Task: estimate the WC result for a Sc atom occupying a Ca lattice site (Sc_{Ca}) in monoclinic monocalcium aluminate (space group P2₁/m) (1 out of 4) (remark: doubtful: it includes the strain energy of another functional's geometry).
Answer: energy of substitution 1.8 eV

Task: estimate the DFT-HSE06 result for the (100) surface of MgAg2SiS4 (space group I-42m) (8.2 Å film).
Answer: theoretical electronic band gap 1.6 eV

Task: estimate the r2SCAN+D3(BJ) result for the (010) surface of ScZr5N6 (space group C2/m) (4.8 Å film).
Answer: density of states N(E) averaged over approximately EF ± 0.2 eV 0.595 states/eV per atom

Task: estimate the AM05 result for a neutral vacant Sn site (Va_{Sn}) in orthorhombic S3 Se1 Sn1 Zr1 (space group Imm2) (24-atom cell, chemical potentials of the pure elements) (remark: doubtful: it includes the strain energy of another functional's geometry).
Answer: ΔEf 2.8 eV

Task: estimate the HSE06+D3(BJ) result for a 2D slab of monoclinic S3 Sb4 Te3 (space group P2/m) (2-layer-thick film) (remark: doubtful: the cells may differ in a second way, such as a distortion that only some of them made, so their differences needn't come from the stated change).
Answer: theoretical min. direct gap 0.596 eV

Task: estimate the HISS+SOC result for a (1 0 1)-oriented tetragonal barium rhodium boride BaRh₂B₂ surface (space group I4/mmm) (11.0 Å slab) (remark: doubtful: it includes the strain energy of another functional's geometry).
Answer: surface formation energy 1.5 J/m^2

Task: estimate the r2SCAN+D3(BJ) result for HgNO3I (space group Pnma) (remark: doubtful).
Answer: hole effective mass mh* harmonically averaged over directions 4.090 m_0

Task: estimate the DFT-r2SCAN result for tetragonal tin cadmium mercury selenide SnCd₂HgSe₄ (space group I4̄).
Answer: E_f -0.4 eV atom⁻¹

Q: What does DFT-r2SCAN give for an Al atom occupying a Si lattice site (Al_{Si}) in cubic uranium rhenium silicide U₄Re₇Si₆ (space group Im3̄m) (1 out of 12)?
A: The density of states N(E) averaged over approximately EF ± 0.4 eV is 0.809 states/eV per atom.

Q: What does HSE12 give for a (0 1 0)-oriented orthorhombic Mg1 S1 Se2 Zn2 surface (space group Imm2) (10.0 Å slab)?
A: The IP is 6.7 eV.

Q: What does DFT-HSE06 give for a (1 1 0)-oriented tetragonal Rh-Cu-Al compound Rh₅CuAl₄ surface (space group P4/mmm) (8.4 Å slab) (remark: doubtful: it includes the strain energy of another functional's geometry)?
A: The surface formation energy is 2.2 J/m^2.

Task: estimate the DFT-PBEsol result for a neutral vacant Hf site (Va_{Hf}) in tetragonal hafnium tantalum vanadium germanide HfTaV₂Ge₂ (space group P4mm) (periodic cell with 24 atoms).
Answer: density of states N(E) averaged over approximately EF ± 0.4 eV 0.534 states/eV per atom

Q: What does optB88-vdW give for tetragonal Hf-Zr-Zn compound HfZr₄Zn (space group P4/mmm)?
A: The density of states N(E) averaged over approximately EF ± 0.2 eV is 1.315 states/eV per atom.

Task: estimate the DFT-HSE06 result for Fe substituting for Cd in CdP2 (space group Pna21) (1 in 8).
Answer: lattice parameter along the a axis 9.880 Å, length of lattice vector b 5.407 Å, lattice parameter c 5.180 Å, average distance from the dopant site to its 4 nearest neighbors 2.472 Å and ΔV/V (per-atom volumes) -1.733 %

Q: What does TM give for the (10-11) surface of La2Pd6Sn (space group P-3m1) (7.7 Å film)?
A: The density of states N(E) averaged over approximately EF ± 0.2 eV is 0.446 states/eV per atom.

Task: estimate the DFT-PBEsol result for hexagonal scandium molybdenum carbide ScMoC₂ (space group P6₃/mmc) (remark: without LO-TO splitting).
Answer: top zone-centre optical mode 652 cm^-1